DFT results

1. ZnAl₂SnN₄ (I4̄, no. 82): SCAN0 calculated band gap 4.0 eV
2. ZrTa2Si2 (P4/mbm): DFT-HSE06 calculated band gap 0.0 eV
3. Y₂InO (R3̄m, no. 166): DFT-HSE06 calculated band gap 0.0 eV
4. thortveitite-type Mg₂P₂O₇: SCAN+rVV10 calculated band gap 6.3 eV